- C14H4Se12 [P21], on the lattice of C14H4S12: rev-vdW-DF2 electron effective mass 3.11 m₀
- Zn6S2Se3Te [Pm]: r2SCAN electron effective mass 0.15 m₀